{"compound": "TiPt8", "space_group": "I4/mmm", "system": "+1% uniaxial strain along [001], other dimensions held", "method": "PET-OMat-S (machine-learned potential)", "strain-induced change in total energy [meV atom⁻¹]": 1.444, "σ (uniaxial, tension positive) [GPa]": 2.961}
{"compound": "CaOF", "space_group": "C2/m", "system": "+1.2% biaxial strain in the (001) plane", "method": "r2SCAN meta-GGA", "strain-induced change in total energy [meV atom⁻¹]": 1.703, "average in-plane stress (σxx + σyy)/2 (tensile > 0) [GPa]": 1.715}
{"compound": "WPtNi2Al4", "space_group": "R3m", "system": "+2.25% uniaxial strain along [11-20]", "method": "PET-OMAD-S (machine-learned potential)", "strain-induced change in total energy [meV atom⁻¹]": 2.112, "σ (uniaxial, tension positive) [GPa]": 2.471}
{"compound": "Y3ScO6", "space_group": "R3", "system": "+1.6% uniaxial strain along [0001], other dimensions held", "method": "r2SCAN meta-GGA", "strain-induced change in total energy [meV atom⁻¹]": 2.111, "σ (uniaxial, tension positive) [GPa]": 3.057}
{"compound": "rhombohedral lanthanum aluminate", "system": "+1.2% shear strain between [1-100] and [11-20]", "method": "CHGNet 0.3.0 (machine-learned potential)", "strain-induced change in total energy [meV atom⁻¹]": 0.412, "stress in shear [GPa]": 0.828}
{"compound": "In6GaAs6Sb", "space_group": "R3m", "system": "+3.6% biaxial strain in the (0001) plane, other dimensions held", "method": "BEEF-vdW", "strain-induced change in total energy [meV atom⁻¹]": 23.45, "average in-plane stress (σxx + σyy)/2 (tensile > 0) [GPa]": 3.170}
{"compound": "Mg7Zn", "space_group": "P-6m2", "system": "+1% uniaxial strain along [1-100]", "method": "DFT (PBEsol)", "strain-induced change in total energy [meV atom⁻¹]": 0.422, "σ (uniaxial, tension positive) [GPa]": 0.682}
{"compound": "Ga2TeSe", "space_group": "Ima2", "system": "+3% biaxial strain in the (001) plane", "method": "DFT (PBEsol)", "strain-induced change in total energy [meV atom⁻¹]": 8.441, "average in-plane stress (σxx + σyy)/2 (tensile > 0) [GPa]": 1.795}
{"compound": "Ag2FeCuP2O8", "space_group": "P-4", "system": "-1.5% uniaxial strain along [001]", "method": "SevenNet-0 (machine-learned potential)", "remark": "doubtful: it relaxed to a cell whose proportions differ from the given one's by over 8%", "strain-induced change in total energy [meV atom⁻¹]": 0.063, "σ (uniaxial, tension positive) [GPa]": -0.097}
{"compound": "Zr5S4", "space_group": "I4/m", "system": "+1.5% biaxial strain in the (001) plane", "method": "SevenNet-l3i5 (machine-learned potential)", "strain-induced change in total energy [meV atom⁻¹]": 4.897, "average in-plane stress (σxx + σyy)/2 (tensile > 0) [GPa]": 2.418}
{"compound": "LuCuO2", "space_group": "R-3m", "system": "-2.4% uniaxial strain along [1-100], other dimensions held", "method": "r2SCAN meta-GGA", "strain-induced change in total energy [meV atom⁻¹]": 6.155, "σ (uniaxial, tension positive) [GPa]": -4.986}
{"compound": "vanadium monotelluride", "space_group": "Cmcm", "system": "+2.4% uniaxial strain along [100]", "method": "SevenNet-0 (machine-learned potential)", "remark": "doubtful: it relaxed to a cell whose proportions differ from the given one's by over 8%", "strain-induced change in total energy [meV atom⁻¹]": 2.433, "σ (uniaxial, tension positive) [GPa]": 1.543}